DFT results

Task: estimate the rSCAN result for GaIn₄P₅ in Imm2, no. 44 (remark: doubtful: it includes the strain energy of another functional's geometry).
Answer: formation energy -0.39 eV per atom

Q: What does r²SCAN give for neutral Sn on the Ge site (next to 1 Si and 3 Sn) in Sn₂GeSi in P3m1, no. 156 (32 atoms per supercell, pure elements as reference)?
A: The formation energy is 0.29 eV.

Q: What does SevenNet-l3i5 (machine-learned potential) give for ZrSi₃O₈ in Fmm2, no. 42?
A: The formation energy is -2.86 eV per atom.

Q: What does r²SCAN give for Ti-site vanadium in titanium dioxide in Imma, no. 74 (1-in-10 doping, with +3% equibiaxial strain parallel to (100))?
A: The net spin moment of the cell is 1 μB and the largest spin moment on one atom is 0.764 μB.

Q: What does LDA give for the GaAl₂P₂As (11-20) surface in P3m1, no. 156 (3.9 Å thick)?
A: The electron affinity is 3.81 eV.

Task: estimate the GGA-PBEsol result for TiGeN₂O in Cc, no. 9.
Answer: hole mass (harmonic mean over directions) 1.872 m_e and energy of mixing from Ti2N2O and Ge2N2O in the Cmc21 structure 33.29 meV/atom

Task: estimate the r2SCAN+D3(BJ) result for a (10-10) slab of silver subfluoride (Ag₂F) (7.6 Å thick).
Answer: work function 4.71 eV

Q: What does r2SCAN+rVV10 give for a neutral Hg vacancy in CdHgZnSe3 in Imm2 (30-atom cell) (remark: doubtful: the moment doesn't fit the electron count, so bands are partly filled on this k-mesh)?
A: The net spin moment of the cell is 1.249 μB and the largest spin moment on one atom is 0.133 μB.